crystal; symmetry; method; average electron effective mass [mₑ]
Cs3Dy2ScTe6; C2/m; r2SCAN+rVV10; 0.52
AgPb2Cl5; C2/c; r2SCAN+rVV10; 1.00
ordered CdTe0.5Se0.5; I-42d; r2SCAN+rVV10; 0.10
Mn2(SO3)(OH)2; Pnma; r2SCAN+U; 1.80
C13H15FO2; P-1; r2SCAN+rVV10; 12.00
Na3Sn2ClF6; R-3c; r2SCAN; 0.68
KAgB2Cl8; R-3; r2SCAN; 1.10
PrMo2SbO9; C2/c; r2SCAN; 3.50
CdPdF6; R-3; r2SCAN; 3.70
SrCoGe2O6; C2/c; r2SCAN+U; 0.40
CsS2IO8; C2/m; r2SCAN; 0.93
C4H6O4Zn; P21/c; r2SCAN+rVV10; 4.30
SrBiO2(NO3); Cm; r2SCAN; 3.70
Sc2OCl2; C2/m; r2SCAN+rVV10; 6.10
Na2TlPaTe4; P2/m; r2SCAN+rVV10; 11.00
Tl2OsO2F4; C2/m; r2SCAN; 1.80
Ir(SH)Se; P3m1; r2SCAN+rVV10; 0.55
RbCrP2Se7; C2; r2SCAN+rVV10; 1.40
gallium sesquisulfide; P6122; r2SCAN; 0.30
LiSi2BO6; P21; r2SCAN; 0.56
Ba3Ti2O7; Fmm2; r2SCAN; 1.30
KCdP; P4/nmm; r2SCAN+rVV10; 0.16
C12H13F3N2O5; P1; r2SCAN+rVV10; 3.60
SrSn(PO4)2; C2/m; r2SCAN; 0.67